Calculated properties

## wurtzite BeO (P63mc, #186), Sc replacing Be (Sc_{Be})
r2SCAN results
distance from the Sc atom to its nearest neighbour, O (charge -2): 2.00 Å
displacement of the Sc atom from the lattice site (charge -2): 0.48 Å
distance from the Sc atom to its nearest neighbour, O (charge -3): 1.98 Å
displacement of the Sc atom from the lattice site (charge -3): 0.49 Å

## amorphous In-Ga-Zn oxide (In:Ga:Zn = 1:4:1), Ga atom (bonded to 4 O; 2.89 Å from the defect) at an O vacancy with one H 2.6 Å away (charge -1; as H on metal; the missing O was bonded to 1 In and 2 Ga; the metals nearest to the vacant site are Ga at 1.4 Å, In at 1.9 Å, Ga at 2.1 Å, Zn at 3.1 Å and Ga at 3.4 Å)
HSE06 on r2SCAN geometries results
remark: such values missed their lab check; a learned potential made the glass; metals trap two of the electrons, and in HSE06 such forms are almost never as stable as charge +1
quadrupole coupling C_Q of ⁷¹Ga: 16.0 MHz

## thermal ALD of nickel on a Ni(111) surface from Ni(tmeda)Cl2 (tmeda = N,N,N',N'-tetramethylethylenediamine) followed by N2O, doses: 10 Pa for 2 s then 100 Pa for 10 s, with 5 s purges, tmeda: tetramethylethylenediamine
a mean-field microkinetic model on r2SCAN+rVV10//rev-vdW-DF2 (worse than guessing on published processes) results
remark: this model missed its lab check; the model has no sink for the precursor's carbon, so any that stays limits growth; the precursor may be bound too weakly, as this method favours another spin; no growth of Ni, with solid C favoured; that may be false, as this functional puts deposition too far uphill
net Ni growth per cycle (100 °C): 0.00 atoms/nm²

## perovskite cell of 8 SrHfO3 units with 6 of its hafnium atoms replaced by tin, single quasirandom supercell with P-1 symmetry at zero stress
r2SCAN+rVV10 results
remark: not checked against measurements
effective coordination number of Sn: 6
largest displacement of Sn from its ideal site: 0.00 Å
mean bond length of Hf: 2.067 Å
shortest bond of Hf: 2.062 Å
effective coordination number of Hf: 6
largest displacement of Hf from its ideal site: 0.00 Å

## cubic InP (F-43m, #216), defect pair of a P antisite on the In site and Si replacing In (P_{In}–Si_{In}), charge +2, spin 1/2, about Cs symmetry, nucleus: P with 3 P at 2.24 to 2.25 Å, part of the defect, 2.8 Å from the atom with the most spin
HSE06 results
remark: the isotropic part lacks core polarization
isotropic ³¹P hyperfine coupling a: 1562 MHz
axial ³¹P hyperfine coupling b (A∥ = a + 2b): 67.6 MHz

## Ge dangling bond with three Ge back-bonds in the near-interface region of Ge(001) covered by GeO2, 1.5 Å into the Ge from interface 2, total charge 0, reaction: Ge-H → H in one of that atom's back bonds
HSE06 results
remark: one path at one site in one model; not checked against measurements
forward barrier: 1.48 eV
reverse barrier: 0.33 eV
reaction energy (final less initial state): 1.15 eV

## the reaction CoH(PF3)4* → Co(PF3)4* + H* on Si-terminated CoSi2(111) precovered with 5.4 Cl per nm², 1.49 nm² cell
r2SCAN+rVV10//rev-vdW-DF2 results
remark: the same calculation in rev-vdW-DF2 missed its lab check on clean surfaces' barriers; only an estimate, as no saddle converged
activation barrier from the adsorbed reactant: 1.10 eV
energy of the transition state relative to the gas-phase reactant: 0.25 eV
energy of the transition state less that on the clean surface, both relative to the gas: -0.11 eV

## the reaction HCHO* → HCO* + H* on Rh(111) precovered with 3.0 PF3 per nm², 1.01 nm² cell
harmonic transition-state theory on r2SCAN+rVV10//rev-vdW-DF2 results
remark: the same calculation in rev-vdW-DF2 missed its lab check on clean surfaces' barriers; the slab's lower magnetic state isn't used
log10 of the forward rate constant in s⁻¹ (200 °C): 13.0
log10 of the forward rate constant in s⁻¹ (300 °C): 13.1
log10 of the forward rate constant in s⁻¹ (400 °C): 13.1
log10 of the backward rate constant in s⁻¹ (300 °C, per site at unit coverages): 6.8

## free-standing HfO2 slab (parent phase: tetragonal P42/nmc, orientation: (101), cation layers: 6), indexed on a 3.6 × 3.6 × 5.2 Å cell, with 2 H2O taken up on each face, doped with 2 Al for Hf and 1 O vacancy per 45 Å² cell, dopants in the second cation layer at the face with the lower vacuum level before doping
r2SCAN on r2SCAN+rVV10 geometries results
remark: the same calculation in r2SCAN+rVV10 missed its lab check; includes the doped film's leaving its phase
segregation energy from the film's middle (negative if favorable): -0.096 eV per Al

## α-PbO2-type TiO2 with 4 Zn for Ti and 8 Sb for Ti in 12 formula units, lowest arrangement found, stress-free, space group P-1
r2SCAN+rVV10 results
remark: not checked against measurements; the α-PbO2-type cell's phonons weren't tested
shortest lattice constant: 4.648 Å
middle lattice constant: 5.115 Å
longest lattice constant: 5.663 Å
volume per formula unit: 33.64 Å³
largest displacement from an ideal site: 0.21 Å

## atomic Si on the W(100) surface, 1.2 Si atoms/nm², most stable site
RPBE on rescaled rev-vdW-DF2 geometries results
remark: the same calculation in rev-vdW-DF2 missed its lab check on pure metals
adsorption energy (Si taken from solid Si, negative if exothermic): -2.12 eV

## Al(C2H5)3 adsorbed on Al/Sc-terminated Al3Sc(111) precovered with 2.5 acac per nm², 2.03 nm² cell, acac: acetylacetonate
rev-vdW-DF2 results
net Bader charge on the adsorbate: -0.27 e
work function change on adsorption: 0.04 eV
highest harmonic wavenumber of the adsorbate: 2991 cm-1

## a single Mn adatom at a B step (with a triangular microfacet) of Ag(111)
RPBE results
energy at the step's foot relative to the terrace: -0.485 eV

## SiO2 on Si0.5Ge0.5(001) biaxially strained to the Si lattice constant, O atom (bonded to 2 Si at 1.62 to 1.65 Å with an angle of 132°; 3.1 Å from the defect's centre; 1.5 Å into the amorphous SiO2 from the interface) at a Si dangling bond (backed by two Si and one Ge, a centre of the Pb family) (charge 0; spin moment 1 μB; 0.9 Å into the Si0.5Ge0.5 from the interface) in a stack
HSE06 results
remark: one small model of the interface; the alloy is an ordered stand-in
intrinsic-atomic-orbital (IAO) charge of O (ground state): -0.91 e

## diamond cubic Si, defect pair of substitutional Zn and C in an interstitial position (Zn_{Si}–C_{i}), overall spin moment 1 μB when the defect charge is +1, 0 μB when it is 0
r2SCAN results
remark: it has rearranged away from the named sites; the same atoms are lower as another defect
mass-weighted displacement ΔQ between the charge states (+1/0): 4.32 amu^½ Å
largest displacement of an atom between the charge states (+1/0): 0.45 Å

## surface reaction CH2CHCCCHCHC_ads → CHCHCCCHCHC_ads + H_ads on single-crystal Ir(100)
harmonic transition-state theory on RPBE//rev-vdW-DF2 results
log10 of the forward rate constant in s⁻¹ (200 °C): 9.8
log10 of the forward rate constant in s⁻¹ (300 °C): 10.4
log10 of the forward rate constant in s⁻¹ (400 °C): 10.8
log10 of the backward rate constant in s⁻¹ (300 °C, per site at unit coverages): 7.6

## atomic H adsorbed on Al-terminated RuAl(100) precovered with 1.9 dmbd per nm², 1.61 nm² cell, dmbd: 2,3-dimethylbutadiene
rev-vdW-DF2 results
net Bader charge on the adsorbate: -0.41 e
work function change on adsorption: -0.02 eV
highest harmonic wavenumber of the adsorbate: 1929 cm-1

## gas-phase silylation Ir(hfac)(CO)2 + Si2H6 → Ir(SiH3)(CO)2 + SiH3OC(CF3)(CHC(CF3)(O)), hfac: hexafluoroacetylacetonate
r2SCAN-D4//ωB97X-D3(BJ) results
remark: not checked against measurements
transition-state enthalpy at 298 K (relative to the separated reactants, singlet path, step 2 of 2): 60.2 kJ/mol

## Al-vacancy defect near the interface between Al2O3 and Al0.25Ga0.75N(0001), 3.4 Å into the Al0.25Ga0.75N from interface 1 (Ga-face (0001) Al0.25Ga0.75N against Al2O3), site bonded to 4 N
r2SCAN results
remark: one site in one model; a metastable level in HSE06; the defect moves or rebonds away from this site; the same calculation in HSE06 missed its lab check
transition level above valence band of Al0.25Ga0.75N (+3/+2): 0.52 eV

## Ru(0001) + 1/4 ML O (hcp hollows, 2×2), band of the Ti-Cl stretch of Cl bonded to Ti (one mode per cell) at the reacting site after the step TiCl4 → TiCl3* + Cl*, 1.0 nm² supercell
r2SCAN+rVV10 results
remark: not checked against measurements; the product may have lower forms
infrared intensity (per cell, field normal to the surface): 40 km/mol

## an O vacancy near the interface of SiO2 on the polar faces of 4H-SiC, 1.2 Å into the amorphous SiO2 from interface 2, the C face, (000-1), of 4H-SiC against SiO2, total charge 0, reaction: among the atoms of Si-Si + H2, a step that breaks H-H and forms Si-H and Si-H
HISS results
remark: one path at one site in one model; a more direct path may be much lower; not checked against measurements
forward barrier: 0.80 eV
reverse barrier: 3.11 eV

## aqueous-phase Si–F bond scission in Si(OH)3-F by water (aided by H3PO4), associative pathway, 3 additional explicit waters, etchant concentration 1 mol/L
r2SCAN-D4/SMD//B3LYP-D4 results
remark: this method missed its lab check
Gibbs energy of the first intermediate relative to the separated reactants (adduct, 25 °C): 30.9 kJ/mol
Gibbs energy of the product complex relative to the separated reactants (25 °C): 20.1 kJ/mol

## amorphous GaZnO_x (Ga/Zn = 5/1), O atom (bonded to 2 Ga and 1 Zn; 3.21 Å from the defect) at an O vacancy with one H 2.1 Å away (charge -1; as H on metal; the missing O was bonded to 3 Ga; the metals nearest to the vacant site are Ga at 1.5 Å, Ga at 1.6 Å, Ga at 2.1 Å, Ga at 3.2 Å and Zn at 3.3 Å)
r2SCAN results
remark: not checked against measurements; a learned potential made the glass; metals trap two of the electrons; without the cell's charged background, about 0.2 eV higher per unit of positive charge; with the core hole its sign may differ
initial-state O 1s binding-energy shift (relative to its element's mean in the defect-free film): -0.34 eV
initial-state O 1s binding-energy shift (relative to the same atom without the defect): -0.02 eV

## Mo (Im-3m, #229), interstitial-substitutional N-P pair (P on the Mo site), periodic simulation cell of 108 sites
PBEsol on rescaled r2SCAN geometries results
remark: not checked against measurements; the interaction reaches far, so further shells and periodic images may matter
binding energy (of the most stable configuration found, positive if they attract): 0.674 eV